According to HSE06+D3(BJ), BiGaSb2S6 (R3m) has a calculated band gap of 0.8 eV.

At the GW (G₀W₀@PBEsol) level, TiAs2O6H2 (P-3) shows a calculated band gap of 4.8 eV.

At the HSE06 hybrid DFT level, Rb$_2$PbSb$_2$ (Ibam, no. 72) (on the lattice of Cs2PbSb2) shows a calculated band gap of 0.9 eV.

According to HSE06 hybrid DFT, ordered Si$_{0.5}$Ge$_{0.5}$ (I2$_1$2$_1$2$_1$, no. 24) has a calculated band gap of 1.0 eV. When Si0.5Ge0.5 (alloy, amorphous) is measured, the optical gap is 1.45 eV (film, hydrogenated a-Si,Ge:H, about 50 at.% Ge, glow discharge, Tauc plot).

According to HSE06 hybrid DFT, Na3TeF (Pm-3m) (at 2 GPa) has a calculated band gap of 3.5 eV.

At the ωB97X level, Pb2HgSn3Se6 (C2/m) (-3% uniaxial strain along [010]) shows a calculated band gap of 4.2 eV.

According to HSE06 hybrid DFT, InGa$_3$PSb$_3$ (P3m1, no. 156) has a calculated band gap of 0.0 eV.

At the HSE06 hybrid DFT level, ordered Mg$_{0.75}$Cd$_{0.25}$O (P$\bar{6}$m2, no. 187) (on the lattice of Mg3ZnO4) shows a calculated band gap of 3.3 eV.